Task: estimate the HLE17 result for the vanadium niobium germanide V$_{2}$NbGe$_{2}$ (P4/mbm).
Answer: average DOS within approximately ±0.2 eV of the Fermi level 0.892 states/eV per atom

Q: What does r²SCAN give for the Ti-Mo compound Ti$_{4}$Mo$_{3}$ (Cm)?
A: The formation energy is -0.09 eV/atom.

Q: What does DD-RSH-CAM give for C$_{22}$H$_{8}$NiO$_{6}$S$_{12}$ (P2$_{1}$/c) (at 3 GPa)?
A: The computed energy band gap is 1.02 eV.

Task: estimate the PET-OMAD-S (machine-learned potential) result for Zr2V2B3 (C2/m).
Answer: Hill-averaged shear modulus G$_{H}$ 84.31 GPa, E$_{Hill}$ 210.6 GPa, Voigt-Reuss-Hill Poisson ratio ν$_{VRH}$ 0.249, longitudinal wave velocity of the polycrystalline aggregate 6.709 km/s, transverse wave speed c$_{T}$ in a polycrystalline solid 3.878 km/s and Debye temperature (elastic) 539.6 K